crystal, space group, functional, result, measured
Ba-I, -, PET-MAD-S 1.6 (machine-learned potential), arithmetic mean of the Voigt and Reuss shear moduli 6.53 GPa; Young's modulus (Voigt–Reuss–Hill average) 15.68 GPa; C11 14.10 GPa; C12 6.02 GPa; C44 9.02 GPa; Poisson's ratio (Voigt–Reuss–Hill average) 0.200, "shear modulus = 4.9 GPa (bcc), Young's modulus = 12.8 GPa (bcc), C11 = 12.6 GPa (single crystal), C12 = 8 GPa (single crystal), C44 = 9.5 GPa (single crystal), Poisson's ratio = 0.276 (bcc (A2))"
In₆Te₂SeS₃, Cm, PET-MAD-S 1.6+D3(BJ) (machine-learned potential), arithmetic mean of the Voigt and Reuss shear moduli 14.76 GPa; Young's modulus (Voigt–Reuss–Hill average) 37.78 GPa; maximum zone-centre phonon frequency ω_max of the modelled cell 275.4 cm-1; formation energy referenced to the R3m phases of In₂SeS and In₂TeS -0.836 meV/atom; Poisson's ratio (Voigt–Reuss–Hill average) 0.280, -
zinc-blende SiGe, -, GGA-PBEsol, arithmetic mean of the Voigt and Reuss shear moduli 57.68 GPa; Young's modulus (Voigt–Reuss–Hill average) 140.0 GPa; C11 138.8 GPa; C12 52.71 GPa; C44 70.14 GPa; Poisson's ratio (Voigt–Reuss–Hill average) 0.213, -
Cd₂TeS, P4̄m2, Stillinger-Weber (force field), arithmetic mean of the Voigt and Reuss shear moduli 26.36 GPa; Young's modulus (Voigt–Reuss–Hill average) 67.05 GPa; formation energy referenced to the F4̄3m phases of CdTe and CdS 37.15 meV/atom; Poisson's ratio (Voigt–Reuss–Hill average) 0.272; longitudinal wave speed cL in a polycrystal 3.917 km/s; aggregate shear-wave velocity VS 2.193 km/s, -
TiSnSe₄, Imma, PET-OMAD-S (machine-learned potential), arithmetic mean of the Voigt and Reuss shear moduli 19.59 GPa; Young's modulus (Voigt–Reuss–Hill average) 49.75 GPa, -
zinc-blende CuCl, F-43m, PET-OMAD-S+D3(BJ) (machine-learned potential), arithmetic mean of the Voigt and Reuss shear moduli 6.96 GPa; Young's modulus (Voigt–Reuss–Hill average) 20.20 GPa; C11 74.72 GPa; C12 67.49 GPa; C44 10.76 GPa; Poisson's ratio (Voigt–Reuss–Hill average) 0.452, "shear modulus = 8.78 GPa (zincblende, Hill average from single-crystal stiffnesses, ultrasonic pulse), Young's modulus = 24.8 GPa, C11 = 45.4 GPa (cubic, single crystal, 298 K), C12 = 36.3 GPa (cubic, single crystal, 298 K), C44 = 15.7 GPa (cubic ZnS structure), Poisson's ratio = 0.396 (zincblende, Hill average from single-crystal stiffnesses, ultrasonic pulse)"
B1 SrSe, -, PET-OMAD-S (machine-learned potential), arithmetic mean of the Voigt and Reuss shear moduli 26.68 GPa; Young's modulus (Voigt–Reuss–Hill average) 65.63 GPa; C11 98.93 GPa; C12 11.25 GPa; C44 18.91 GPa; Poisson's ratio (Voigt–Reuss–Hill average) 0.230, -
Ti2NbCN2, Immm, SevenNet-l3i5 (machine-learned potential), arithmetic mean of the Voigt and Reuss shear moduli 151.2 GPa; Young's modulus (Voigt–Reuss–Hill average) 384.7 GPa, -
Si₅Ge₃, P4̄3m, r2SCAN+rVV10, arithmetic mean of the Voigt and Reuss shear moduli 63.80 GPa; Young's modulus (Voigt–Reuss–Hill average) 155.1 GPa; C11 154.8 GPa; C12 58.73 GPa; C44 77.14 GPa; Poisson's ratio (Voigt–Reuss–Hill average) 0.215, -
Ni2GaAs, Pmn21, PET-OMat-S (machine-learned potential), arithmetic mean of the Voigt and Reuss shear moduli 50.03 GPa; Young's modulus (Voigt–Reuss–Hill average) 132.9 GPa, -
Si₄SnGe₃, P4̄3m, GFN1-xTB (tight binding), arithmetic mean of the Voigt and Reuss shear moduli 34.08 GPa; Young's modulus (Voigt–Reuss–Hill average) 89.02 GPa; formation energy referenced to the F4̄3m phases of SiSn and SiGe -83.08 meV/atom; Poisson's ratio (Voigt–Reuss–Hill average) 0.306; empirically estimated Vickers hardness 5.146 GPa; longitudinal wave speed cL in a polycrystal 5.601 km/s, -
Ta4Si3C, Pm-3m, MACE-MPA-0 (machine-learned potential), arithmetic mean of the Voigt and Reuss shear moduli 101.0 GPa; Young's modulus (Voigt–Reuss–Hill average) 257.3 GPa; maximum zone-centre phonon frequency ω_max of the modelled cell 361.1 cm-1; Poisson's ratio (Voigt–Reuss–Hill average) 0.274; longitudinal wave speed cL in a polycrystal 5.315 km/s; aggregate shear-wave velocity VS 2.967 km/s, -